First-principles data

The band of the N-H stretch of hydrogen-bonded NH2 bonded to Si (the higher in wavenumber of 2 such; one mode per cell) at the reacting site after the step N-HfCl(NH2)2* + NH3 → N-Hf(NH2)3* + HCl (earlier: HfCl4 binds at N-H and loses Cl as HCl, then NH3 replaces the grafted group's Cl with NH2, releasing HCl (twice)) on β-Si₃N₄(0001) surface terminated with 6.0 NH₂ and 6.0 NH per nm² (A_cell = 1.5 nm²) was studied in PBEsol (remark: not checked against measurements; the product may have lower forms), where its infrared band strength per cell for out-of-plane polarisation equals 64 km/mol.
A Ga atom (bonded to 4 O; 3.50 Å from the defect) at an O vacancy (charge 0; the missing O was bonded to 2 In, 1 Ga and 1 Zn; nearest metals In at 1.9 Å, Ga at 2.2 Å, Zn at 2.4 Å, In at 2.8 Å and Ga at 3.5 Å) in amorphous In-Ga-Zn-O (In:Ga:Zn = 2:3:1) was studied in LAK on r2SCAN geometries (remark: such values missed their lab check; a learned potential made the glass), where its quadrupole interaction constant C_Q of the ⁷¹Ga nucleus equals 13.9 MHz.
The reaction HCl(g) → Cl(surface) + 1/2 H2(g) on W(110) with 3.5 × 10¹⁴ Cl atoms/cm² adsorbed onto its 0.5 ML (2×1) phase of threefold-hollow O (A = 1.13 nm² per surface cell) was studied in RPBE//r2SCAN+rVV10 (remark: r2SCAN+rVV10 missed its lab check), where its ΔEr averaged over coverage from 0 to this value equals -0.90 eV.
Interstitial tungsten diffusion in bromellite (BeO) (path: the lowest for long-range travel within one plane, charge +2) was studied in DD-r2SCAN (remark: a rival form or path lies close; the supercell may bias an open shell's anisotropy; not checked against measurements), where its ∂Em/∂ε_biax in the (001) plane, tensile strain positive equals 96 meV/%, its (∂Em/∂ε)_min over orientations, uniaxial stress along [100], tension positive equals -21 meV/% and its highest change in migration barrier per unit tensile strain over all orientations, uniaxial stress along [100] equals 107 meV/%.
Cu substituting for Si at the (101) twin boundary in MnP-type NiSi (0.99 solute atoms per nm²) was studied in LAK + Landauer transport (remark: the same calculation in r2SCAN missed its lab check on pure metals' clean boundaries; a lower structure may exist; may not be converged), where its segregation-induced change in GB specific resistance equals 0.39 fΩ m², its ASR (area-specific resistance) equals 2.15 fΩ m², its 1 − T̄ (T̄ = mean electron transmission probability) equals 57.0 % and its Landauer G/A equals 0.2656 ×10¹⁵ S/m².
Within r2SCAN with semicore states, a Zn atom (bonded to 5 O at 1.86 to 2.39 Å) in amorphous ternary oxide containing indium and zinc in a mole ratio of 2 to 1 (sample 7, generated by quenching, no defect introduced) (remark: such values missed their lab check; a learned potential made the glass) is found to have a C_Q (e²qQ/h) of ⁶⁷Zn of -31.5 MHz.
An O atom (bonded to 2 Ga and 1 Zn; to 2 Ga and 2 Zn without the defect; 2.72 Å from the defect) at an O vacancy (charge +2; the missing O was bonded to 2 Ga and 2 Zn; nearest metals Zn at 2.1 Å, Ga at 2.5 Å, Zn at 2.5 Å, Ga at 3.3 Å and Ga at 3.3 Å) in amorphous In-Ga-Zn-O (In:Ga:Zn = 1:3:6) was studied in LAK on r2SCAN geometries (remark: such values missed their lab check; a learned potential made the glass; includes a lasting rearrangement of the glass), where its ¹⁷O quadrupole coupling C_Q (eQV_zz/h) equals -3.88 MHz.
Within r2SCAN, interstitial O in amorphous In-Ga oxide (In:Ga = 1:5) (at a site where it rests at charge 0 as a peroxide ion, with O bonded to Ga at 2.00 Å, Ga at 2.09 Å, and O bonded to Ga at 1.87 Å, Ga at 1.99 Å, Fermi level at the conduction band minimum, against ½O2) (remark: a learned potential made the glass; not checked against measurements, and a related check on crystals missed; a single hole may be bound too weakly; one site in one model) is found to have a defect formation energy, q = -1 of 0.11 eV.
the reaction Al(CH3CH(CH2)CH3)3* → Al(CH3CH(CH2)CH3)2* + CH3CH(CH2)CH3* on Al/Ni-terminated NiAl(110) precovered with 1.2 iPr-amd per nm² (1.64 nm² cell, iPr-amd: N,N'-diisopropylacetamidinate) was studied in harmonic transition-state theory on optB88-vdW//rev-vdW-DF2 (remark: the same calculation in rev-vdW-DF2 missed its lab check on clean surfaces' barriers; it may split as it lands; getting through the layer probably has a higher barrier; may be too fast, as any rise to the separated fragments isn't counted), where its log10 k_fwd (s⁻¹) at 200 °C equals 7.3, its log10 k_fwd (s⁻¹) at 300 °C equals 7.7 and its log10 k_fwd (s⁻¹) at 400 °C equals 8.1.
Within r2SCAN, In2O3 (Ia-3) with Tl on 1.56% of the In sites (4.8×10²⁰ cm⁻³) (periodic array of neutral dopants, site beside 6 O, at the undoped r2SCAN lattice, site symmetry 2, no spin-orbit coupling) (remark: not checked against measurements; another form is close in energy, and other methods may prefer it) is found to have a ratio of doped to pristine conduction band velocity where EF would lie with one electron per dopant, corrected for the array's zone folding of 0.99, a spectral weight retained by the unfolded CB at the energy that one electron per dopant would fill it to of 98 %, a proportion of conduction-band wavefunction weight on Tl sites at EF assuming one electron per dopant of 2.8 % and a CB weight on replaced host atom (undoped, at EF for n = N_dopant) of 0.9 %.
one Al adatom on the Pt(111) surface biaxially compressed by 3% was studied in RPBE (remark: not checked against measurements; probably depends on the cell's size), where its surface migration energy by the hopping mechanism, easiest direction equals 0.194 eV.
An In atom (bonded to 5 O; 2.61 Å from the defect) at interstitial H (charge +1; as a hydroxyl; nearest metals Zn at 2.4 Å, Ga at 2.4 Å, In at 2.6 Å, In at 2.6 Å and In at 2.7 Å) in amorphous In-Ga-Zn-O (In:Ga:Zn = 1:2:1) was studied in r2SCAN (remark: not checked against measurements; a learned potential made the glass; without the cell's charged background, about 0.2 eV higher per unit of positive charge; with the core hole its sign may differ), where its initial-state In 1s binding energy relative to the average for indium in the defect-free film equals 0.42 eV and its initial-state In 1s core-level shift (CLS) from the same atom's binding energy in the pristine structure equals 0.28 eV.
an adsorbed rhenium cluster of 5 atoms on single-layer WS₂ (without surface reaction) was studied in rev-vdW-DF2 (remark: the same calculation in r2SCAN+rVV10 missed its lab check), where its energy of the non-flat (heaped or upright) geometry referenced to the flat-lying geometry equals -2.08 eV.
The point defect Pd_Ge in diamond-cubic Ge (spin state with total moment 1 μB for defect charge +1 and 0 μB for defect charge 0) was studied in HSE06 (remark: the spin is unsure; such values missed their lab check), where its structural relaxation energy of the q = +1 state from the atomic positions of the q = 0 state equals 0.09 eV, its Huang–Rhys factor on the q = +1 potential energy surface, starting from the q = 0 structure equals 12, its effective phonon energy at charge +1, +1/0 configuration coordinate equals 8 meV, its structural relaxation energy of the q = 0 state from the atomic positions of the q = +1 state equals 0.12 eV, its Huang–Rhys factor on the q = 0 potential energy surface, starting from the q = +1 structure equals 11 and its effective phonon energy at charge 0, +1/0 configuration coordinate equals 10 meV.
the insertion reaction HfI₄ + GeH₂ → Hf(GeH₂I)I₃ in the gas phase was studied in r2SCAN-D4//ωB97X-D3(BJ) (remark: the same calculation in ωB97M-V missed its lab check on transition metals' reaction enthalpies; the bond is only partly broken in the product), where its ΔHr(T = 298 K) equals -126.3 kJ/mol.
Within rev-vdW-DF2, an ordered monolayer of the carboxylic acid C12H25NO2 (R-COOH → RCOO* + H*, R = 11-aminoundecyl, H* on a surface anion) on bare m-WO₃(001) surface (coverage 1.84 molecules nm⁻², 1 per surface cell) (remark: this kind of calculation missed its lab check; such changes were mostly too negative; protons moved, so the layer isn't quite the equation's product) is found to have a Φ_coated − Φ_uncoated (step in E_vac at zero band bending) of -0.92 eV.
Within r2SCAN, the recoil ejection of Si2HF3 from the surface of (111) face of silicon with every top atom singly terminated by hydrogen and a subsequent HF loading of 2.6 nm⁻² (entire Si₂HF₃ fragment knocked perpendicularly away from the surface, initially held by 2 Si–Si bonds with its Si atom 2.96 Å lower than the highest atom, lateral cell area 1.15 nm², 0 K) is found to have a mean d_Si-Si to the surface prior to the kick of 2.33 Å, a Si-Si bond length within the group (before the kick) of 2.32 Å, a Si-H interatomic distance within the group, before the kick of 1.47 Å, a mean Si-F bond length within the group before the kick of 1.59 Å and a Σq_Bader of the group before the kick of -0.18 e.
Within r2SCAN-D4/SMD//B3LYP-D4 with no outer waters, the conversion of aqueous [Mn(C₃H₄N₂)(H₂O)₅]²⁺ to [Mn(C₃H₄N₂)₂(H₂O)₅]²⁺ by uptake of one C₃H₄N₂ (ligand, in any protonation state: pyrazole) (remark: the same calculation in ωB97M-V/SMD missed its lab check; the method's mean absolute error on like measurements is 10.1 log units) is found to have a log10 of the stability constant at 25 °C of -2.7.
the TS of the protolysis TaBr₃F₂(g) + HF(g) → TaBr₂F₃(g) + HBr(g) (on the S = 0 spin surface) was studied in ωB97X-D3(BJ), where its modulus of the imaginary frequency ω‡ equals 698 cm-1 and its Hirshfeld fragment charge (first reactant) equals 0.03 e.
Within HSE06 ΔSCF on r2SCAN+rVV10 geometries, a C atom (in a molecule with no bond to the surface; bonded to 2 H, N and C; one of 2 alike) of intact adsorbed HNEt2 on α-cristobalite SiO₂(101) surface with 4.9 single silanol groups per nm² (θ = 0.61 nm⁻²) (remark: not checked against measurements; at best metastable, as a reacted form is lower) is found to have a core-level C 1s binding-energy shift (relative to C bonded to 2 H, N and C in gaseous HNEt2) of 0.19 eV.
Interstitial F in ZnInGaO4 (space group R3m) (ordered model, charge -1, no free-carrier scattering, 1e20 defects/cm³) was studied in PBEsol (partly with r2SCAN force constants) + T-matrix and Boltzmann transport (remark: the same calculation in r2SCAN missed its lab check on dopants that give free carriers; the defect's scattering is probably a little low; the real, disordered material conducts heat much less well), where its mode-averaged phonon-defect scattering rate at 1 THz with only the interatomic force constants (IFCs) perturbed equals 0.51 ns⁻¹, its mode-averaged phonon-defect scattering rate at 1.5 THz with only the interatomic force constants (IFCs) perturbed equals 2.7 ns⁻¹ and its mode-averaged phonon-defect scattering rate at 2 THz with only the interatomic force constants (IFCs) perturbed equals 11 ns⁻¹.
An O atom (bonded to 3 Ga; 2.68 Å from the defect) at an O vacancy (charge 0; the missing O was bonded to 2 Ga and 1 Zn; nearest metals Ga at 1.5 Å, Ga at 1.6 Å, Zn at 2.7 Å, Ga at 3.0 Å and Ga at 3.5 Å) in amorphous In-Ga-Zn oxide (In:Ga:Zn = 1:4:1) was studied in HSE06 on r2SCAN geometries (remark: such values missed their lab check; a learned potential made the glass), where its ¹⁷O quadrupole coupling C_Q (eQV_zz/h) equals 5.52 MHz.
Within LAK on r2SCAN geometries, an O atom (bonded to 3 Ga; 2.24 Å from the defect) at interstitial H (charge -1; as a hydroxyl; nearest metals Ga at 2.3 Å, Ga at 2.6 Å, In at 2.6 Å, In at 2.9 Å and Ga at 3.1 Å) in amorphous ternary oxide containing indium and gallium in a mole ratio of 1 to 1 (remark: such values missed their lab check; a learned potential made the glass; metals trap two of the electrons, and in HSE06 such forms are almost never as stable as charge +1; includes a lasting rearrangement of the glass) is found to have a ¹⁷O quadrupole coupling C_Q (eQV_zz/h) of 5.97 MHz.
Within HSE06-D3(BJ)//r2SCAN+rVV10, the etch step (*Si)2(*SiCl)GeCl + HCl(g) → (*Si)(*SiCl)GeCl2 + *SiH (HCl breaking the Ge-Si back bond) on Cl-terminated Si₀.₅Ge₀.₅(100)-(2×1) with one Cl per dimer atom (Ge site with initial bond lengths Ge-Cl 2.16 Å and Ge-Si 2.40, 2.41, 2.46 Å, breaking the 2.41 Å bond, 1.22 nm² cell) (remark: r2SCAN+rVV10 missed its lab check on barriers; a lower path may exist; one random arrangement of the alloy) is found to have an energy barrier from the adsorbed reactants to the transition state of 2.04 eV, an ETS (relative to separated reactants) of 1.87 eV, a back-reaction barrier of 1.50 eV and an overall energy barrier (largest rise from any state to a later one) of 2.04 eV.